Simulation summary

AlNbO4 (#115) was studied in MACE-MPA-0 (machine-learned potential), where its lowest zone-centre optic mode frequency (negative when imaginary) equals 31.55 1/cm.
Ag2CaSiO4 (#121) was studied in DFT (PBEsol), where its DOS near E_F (about ±0.2 eV) equals 0.030 states/eV per atom.
GeSiO4 (Cmmm) (-1.5% biaxial strain in the (001) plane) was studied in DFT (PBEsol) (remark: without LO-TO splitting), where its maximum zone-center phonon frequency (no LO-TO splitting) equals 903 1/cm.
Within GFN1-xTB (tight binding), Ge3Si5 (#8) (uniaxial strain ∥ [100]: +1.5%) is found to have an average volume per atom of 23.0 Å³/atom.
CoRu (Pm-3m) (on the lattice of CoFe) was studied in WC, where its DOS near E_F (about ±0.2 eV) equals 1.581 states/eV per atom, its avg. Fermi velocity v_F equals 3.314 10⁵ m/s, its DOS spin polarization near E_F equals -52.92 % and its largest local spin magnetic moment μ_spin equals 1.226 μ_B.
SiSn (#164) was studied in RPBE, where its average volume per atom equals 28.4 Å³/atom.
Within DFT (PBE), Ba2PtAuAs2 (#187) ((11-20) biaxial strain, ε = +0.75%) is found to have a strain perpendicular to the (11-20) plane of -0.587 %.
Within PET-MAD-S 1.6 (machine-learned potential), CuGaSTe (#38) is found to have a formation energy per atom of -0.42 eV atom⁻¹.